{"compound": "Gd3ReO8", "space_group": "P21/c, #14", "method": "r2SCAN meta-GGA", "maximum spin moment within an atomic sphere [μ_B]": 6.87, "stabilization energy of the best altermagnetic state over the best competing magnetic state [meV per magnetic atom]": -0.5}